Simulation summary

1. Si (Fd$\bar{3}$m), primary knock-on silicon atom, bonded to 4 Si, 144-atom cell at 0 K: r2SCAN molecular dynamics (remark: not checked against measurements; may be too low, as the damage wasn't relaxed; well under a published calculation's) mean threshold displacement energy (for any lasting damage, over 24 random directions) 17.9 eV, mean threshold displacement energy (for a Frenkel pair, not necessarily of the struck atom, over 24 random directions) 18.4 eV